fcc Ir Σ11 (113)[1-10] symmetric tilt grain boundary containing P solute, most stable interstitial site, solute coverage of 1 atom per 0.86 nm² by DFT (r2SCAN) (remark: this method missed its lab check) → E_seg relative to a substitutional site in bulk Ir (negative if bound) -0.41 eV